First-principles data

Formula & Space group & System & Functional & Remark & Defect formation energy [eV] \\
\hline
Cu$_{3}$Hf$_{5}$ & P4/mmm & neutral nitrogen in an interstitial position, 32-atom cell, Hf-rich growth conditions & r²SCAN & doubtful & -2.63 \\